Simulation summary

| Formula | Symmetry | Case | Theory | Remark | Electron affinity [eV] |
|---|---|---|---|---|---|
| tetragonal NaMg2AlSe4 | No. 121 | (100) facet, thickness t = 12.6 Å | BLYP+D3 | - | 3.4 |
| tetragonal Li6S2Se | No. 139 | (101) facet, thickness t = 4.0 Å | r2SCAN | - | 1.4 |
| BiSbSeTe2 | - | P incorporated on the Sb sublattice (P_Sb) in a sheet, 1 out of 7 | r2SCAN | doubtful | 4.4 |
| orthorhombic LiSrBi | No. 62 | (100) facet, thickness t = 16.2 Å | MVS | - | 2.6 |
| orthorhombic Ag2GeSTe2 | No. 36 | (010) facet, thickness t = 10.9 Å | PBEsol | - | 4.8 |
| tetragonal NaMg2AlS4 | No. 121 | (100) facet, thickness t = 9.0 Å | BLYP | - | 3.6 |
| hexagonal BaCaS2 | No. 194 | (11-20) facet, thickness t = 6.2 Å | r2SCAN | - | 1.6 |
| tetragonal Sc3GeN | No. 127 | (101) facet, thickness t = 3.5 Å | HSE06 | doubtful: this k-mesh is coarse for a metal | 2.5 |
| tetragonal Cs2ReFBr5 | No. 107 | (100) facet, thickness t = 7.5 Å | HSE06 | not the ground state | 3.7 |
| trigonal BeZn2Se2Te | No. 156 | (11-20) facet, thickness t = 4.0 Å | r2SCAN+D3(BJ) | - | 2.8 |
| cubic SnSSe | No. 216 | (110) facet, thickness t = 9.4 Å | mTASK | - | 4.4 |
| orthorhombic SnSiGe2 | No. 26 | (010) facet, 14.2 Å layer with hydrogen surface passivation | r2SCAN | - | 3.8 |
| orthorhombic CsNa2H3 | No. 71 | (010) facet, thickness t = 9.5 Å | r2SCAN | - | 0.4 |
| Cd2ZnS3 | P63mc | (10-10) surface, 10.4 Å film | LDA | - | 4.7 |
| rhombohedral Ga2SeS | No. 160 | 2D slab, thickness of 3 layers | LDA | doubtful | 4.7 |
| GdTlSe2 | R-3m | (11-20) surface, 4.1 Å film | LDA+U+SOC | - | 3.5 |
| rhombohedral Al5As3Sb2 | No. 160 | (11-20) facet, thickness t = 6.2 Å | HSE06 | - | 4.8 |
| tetragonal CdHgS2 | No. 115 | (100) facet, thickness t = 10.4 Å | PBEsol | - | 4.8 |
| BSe | P-3m1 | sheet, 2 layers | LDA | - | 3.0 |
| AlB2N3 | - | O incorporated on the N sublattice (O_N) in a sheet, O doping level: 16.7% | r2SCAN+D3(BJ)-ATM | doubtful | 2.7 |
| Pb2SSe | I41/amd | (001) surface, 9.0 Å film | HSE06 | - | 3.5 |
| monoclinic NaTaBr6 | No. 12 | 2D slab, thickness of 2 layers | HSE06+D3 | - | 4.7 |
| KNaGe2As2 | - | (11-20)-oriented film, approximately 8 Å thick, with In on the outermost Na sites | r2SCAN | - | 2.7 |
| tetragonal CdSiN2 | No. 122 | (110) facet, thickness t = 6.7 Å | HISS+SOC | - | 3.4 |
| Hf5SSe9 | Cm | sheet, 1 layer | HSE06+D3(BJ) | - | 4.8 |
| monoclinic Ga2PAs | No. 11 | (010) facet, thickness t = 5.9 Å | MS-B86bl | - | 4.7 |
| tetragonal CaGa2SiN4 | No. 121 | (100) facet, thickness t = 9.8 Å | r2SCAN | - | 4.7 |
| triclinic Ba2Se3 | No. 2 | (010) facet, thickness t = 9.8 Å | r2SCAN | - | 1.8 |
| orthorhombic Cs2PdS2 | No. 71 | (010) facet, thickness t = 14.7 Å | LDA | - | 3.0 |
| AuInTe2 | - | neutral Au-site vacancy (V_Au) in a sheet, 32 atoms/cell | PBEsol | - | 4.5 |
| orthorhombic Cd2HgTe3 | No. 31 | (100) facet, thickness t = 6.9 Å | optB88-vdW | - | 3.9 |
| hexagonal SrCuSb | No. 194 | (11-20) facet, thickness t = 4.5 Å | PBEsol | - | 2.8 |